Calculated properties

crystal	space group	theory	remark	calculated widest gap near the Fermi level [eV]
SrCa2CuF8	P-1	DD-r²SCANH	doubtful	10.07